Pd in Fm-3m, interstitial He, another low site, He next to 3 Pd, 1.42 Å from the nearest ideal Pd site | DFT (r2SCAN) (remark: run without spin, though r2SCAN would give the crystal moments) | lowest of the three local vibrational mode energies of He (host atoms fixed) 33 meV | second-lowest of the three local vibrational mode energies of He (host atoms fixed) 41 meV | energy of the highest of the three local vibrational modes of He in a frozen host lattice 107 meV